First-principles data

Crystal; Space group; System; Theory; Remark; Calculated band gap [eV]
ZrGeSiN4; Imma; -; M05; -; 2.44
Co2NiRu5; I4/mmm; -; PBEsol+DMFT; -; 0.00
TaNbAs2O10; Amm2; on the lattice of TaNbV2O10; DFT (PBEsol); -; 2.80
HfIn3N4; Pm-3m; +1.6% biaxial strain in the (110) plane; SCAN+rVV10; -; 0.00
CaCdAsH; P6_3mc; +1.5% uniaxial strain along [11-20]; GAM; -; 0.99
VFe4; I4/mmm; -; TM; doubtful; 0.00
PdZn3; P6_3/mmc; -; HSE06 hybrid DFT; -; 0.00
InAl5P6; C222; -; DD-RSH-CAM; -; 2.45